First-principles data

DFT-PBE run on rhombohedral AgSbCl₆ (#148) finished: net spin moment = 0.00 Bohr magnetons per atom
r2SCAN+U run on CsNiF3 (Pm-3m) finished: net spin moment = 0.00 Bohr magnetons per atom [experiment: CsNiF3 (phase not stated): saturation moment per atom 0.12 μB (4.2 K, not the form ordering near 2.7 K)]